Simulation summary

HSE06 on r2SCAN geometries run on a-InGaZnO₄ at a low density of 5.53 g/cm³, Ga atom (bonded to 4 O; 3.05 Å from the defect) at an O vacancy holding one H (charge +1; as H on metal; the missing O was bonded to 3 Ga and 1 Zn; nearest metals Ga at 2.1 Å, Zn at 2.2 Å, Ga at 2.4 Å, Ga at 2.5 Å and Ga at 3.1 Å) (remark: such values missed their lab check; a learned potential made the glass; the structure isn't a minimum in HSE06) finished: quadrupole interaction constant C_Q of the ⁷¹Ga nucleus = 15.0 MHz
HSE06 on r2SCAN geometries run on am-Ga₂O₃, Ga atom (with a share of the trapped electrons; neighbours O at 1.87, 1.87 and 1.88 Å; nearest metal Ga at 2.38 Å; 4.71 Å from the defect) at interstitial H (charge -1; as a hydroxyl; nearest metals Ga at 2.4 Å, Ga at 2.4 Å, Ga at 2.8 Å, Ga at 3.0 Å and Ga at 3.3 Å) (remark: such values missed their lab check; a learned potential made the glass; metals trap two of the electrons, and in HSE06 such forms are almost never as stable as charge +1; includes a lasting rearrangement of the glass) finished: quadrupole interaction constant C_Q of the ⁷¹Ga nucleus = -24.2 MHz, electric-field-gradient (EFG) asymmetry η = 0.45
r2SCAN with semicore states run on amorphous ternary oxide containing indium and gallium in a mole ratio of 1 to 1, Ga atom (bonded to 4 O at 1.81 to 1.87 Å), defect-free quenched configuration #1 (remark: such values missed their lab check; a learned potential made the glass) finished: quadrupole interaction constant C_Q of the ⁷¹Ga nucleus = 13.8 MHz
r2SCAN with semicore states run on amorphous In-Ga-Zn-O (In:Ga:Zn = 1:3:2), Ga atom (bonded to 4 O at 1.82 to 1.90 Å) (the higher in coupling of 2 such), defect-free quenched configuration #1 (remark: such values missed their lab check; a learned potential made the glass) finished: quadrupole interaction constant C_Q of the ⁷¹Ga nucleus = 29.1 MHz